We ran HISS on TiN (P-62m, No. 189) (same cell size and shape as TiO) and found that its N(E) within ~0.2 eV of EF is 0.257 states/eV per atom. We ran DFT (PBEsol) on Y2Pt3Si (R-3m, No. 166) (same cell size and shape as Y2Rh3Si) and found that its N(E) within ~0.2 eV of EF is 0.435 states/eV per atom, its directionally averaged bare plasma frequency is 4.721 eV, its intraband plasma energy for polarisation parallel to the basal plane is 3.721 eV, its bare c-axis plasma frequency ωp,c is 6.259 eV, its direction-averaged ρλ is 13.76 10⁻¹⁶ Ω m² and its (ρλ)_ab is 19.64 10⁻¹⁶ Ω m². When V6Mo (R-3) (-1.5% biaxial strain in the (0001) plane) is calculated with r2SCAN meta-GGA, the N(E) within ~0.2 eV of EF is 1.399 states/eV per atom, the strain energy per atom is 3.450 meV per atom and the average in-plane stress (σxx + σyy)/2 (tensile > 0) is -2.208 GPa. When MoNiCu (I4mm, No. 107) is calculated with HSE06 hybrid DFT, the N(E) within ~0.2 eV of EF is 0.465 states/eV per atom, the average Fermi velocity is 6.113 10⁵ m/s, the isotropic shear modulus μ (Hill approximation) is 90.90 GPa, the VRH Young's modulus is 237.9 GPa, the elastic constant C11 is 372.0 GPa and the elastic constant C12 is 122.9 GPa. When CoGa2 (P4/mmm, No. 123) (+2% equibiaxial strain in (110), other strain components zero) is calculated with r2SCAN meta-GGA, the N(E) within ~0.2 eV of EF is 0.527 states/eV per atom, the average Fermi velocity is 5.344 10⁵ m/s, the directionally averaged bare plasma frequency is 5.720 eV, the direction-averaged ρλ is 9.740 10⁻¹⁶ Ω m², the strain energy per atom is 11.70 meV per atom and the average in-plane stress (σxx + σyy)/2 (tensile > 0) is 6.064 GPa. We ran r2SCAN meta-GGA on Sr2IrRuFe2Pb4 (C222, No. 21) and found that its N(E) within ~0.2 eV of EF is 0.491 states/eV per atom, its spin polarisation near the Fermi level is 9.16 % and its largest local magnetic moment (spin contribution) is 3.118 Bohr magnetons. We ran DFT-LDA on rhombohedral BaBiO3 (uniaxial strain ε = +1.6% along [0001]) and found that its N(E) within ~0.2 eV of EF is 0.079 states/eV per atom, its strain energy per atom is 1.450 meV per atom and its tension-positive uniaxial stress is 1.947 GPa. We ran revTPSS on Ti3Pt2Au (P4/mmm, No. 123) (same cell size and shape as Sc3Pt2Au) and found that its N(E) within ~0.2 eV of EF is 1.354 states/eV per atom, its spin polarisation near the Fermi level is 31.77 % and its largest local magnetic moment (spin contribution) is 0.775 Bohr magnetons. When Ba2Rh2Zn (R-3m, No. 166) is calculated with HSE06 hybrid DFT, the N(E) within ~0.2 eV of EF is 0.516 states/eV per atom. We ran DFT (PBEsol) on HfAlC2 (P4/mmm, No. 123) (uniaxial strain ε = +2.4% along [001]) and found that its N(E) within ~0.2 eV of EF is 0.599 states/eV per atom, its average Fermi velocity is 4.367 10⁵ m/s, its strain energy per atom is 5.503 meV per atom and its tension-positive uniaxial stress is 6.844 GPa. When TiAuGa2 (P4/mmm, No. 123) (same cell size and shape as TiAuAl2) is calculated with MS-PBEl, the N(E) within ~0.2 eV of EF is 0.451 states/eV per atom and the average Fermi velocity is 5.333 10⁵ m/s. We ran DFT (PBEsol) on MgYZn2Hg (I-4m2, No. 119) and found that its N(E) within ~0.2 eV of EF is 0.571 states/eV per atom. We ran r2SCAN meta-GGA on AgInGe2O6 (R3, No. 146) and found that its N(E) within ~0.2 eV of EF is 0.181 states/eV per atom. When Ru3Zn2Si (Cmmm) (on the lattice of Ru3Al2Si) is calculated with DFT (PBEsol), the N(E) within ~0.2 eV of EF is 0.988 states/eV per atom. We ran DFT-LDA on V3Cu (Cmmm, No. 65) (at 10 gigapascals) and found that its N(E) within ~0.2 eV of EF is 0.830 states/eV per atom and its average Fermi velocity is 3.551 10⁵ m/s. When IrAl5 (Pmmm) (+2.4% biaxial strain in the (010) plane, other dimensions held) is calculated with r2SCAN meta-GGA, the N(E) within ~0.2 eV of EF is 0.345 states/eV per atom, the strain energy per atom is 15.40 meV per atom and the average in-plane stress (σxx + σyy)/2 (tensile > 0) is 6.482 GPa. When CuGe2P3 (Imm2, No. 44) is calculated with vdW-DF2, the N(E) within ~0.2 eV of EF is 0.111 states/eV per atom. We ran AM05 on PdInAu2Sn2 (R3m, No. 160) and found that its N(E) within ~0.2 eV of EF is 0.395 states/eV per atom. We ran BLYP on Sc2TiO (Cmmm, No. 65) and found that its N(E) within ~0.2 eV of EF is 0.812 states/eV per atom and its average Fermi velocity is 2.621 10⁵ m/s. We ran r2SCAN meta-GGA on ZrCu3S4 (I-42m, No. 121) and found that its N(E) within ~0.2 eV of EF is 1.111 states/eV per atom. We ran DFT-LDA on ordered CdS0.25Se0.75 (Pmmm, No. 47) and found that its N(E) within ~0.2 eV of EF is 0.298 states/eV per atom. When Ag2Te2Se (C2/m, No. 12) (+2.4% [100]/[010] shear strain) is calculated with HSE06 hybrid DFT, the N(E) within ~0.2 eV of EF is 0.358 states/eV per atom, the strain energy per atom is 0.286 meV per atom and the shear stress is 0.152 GPa. We ran DFT (PBEsol) on Ta2TiVN4 (P4mm) and found that its N(E) within ~0.2 eV of EF is 0.563 states/eV per atom, its isotropic shear modulus μ (Hill approximation) is 146.9 GPa, its VRH Young's modulus is 382.6 GPa, its elastic constant C11 is 538.0 GPa, its elastic constant C12 is 265.6 GPa and its elastic constant C13 is 217.1 GPa. We ran DFT (PBEsol) on Zr2WN3 (Immm, No. 71) and found that its N(E) within ~0.2 eV of EF is 0.395 states/eV per atom, its isotropic shear modulus μ (Hill approximation) is 98.74 GPa, its VRH Young's modulus is 267.1 GPa, its Poisson's ratio (Voigt–Reuss–Hill average) is 0.352, its polycrystalline longitudinal sound velocity is 6.523 km s⁻¹ and its speed of sound (shear waves, polycrystal) is 3.113 km s⁻¹.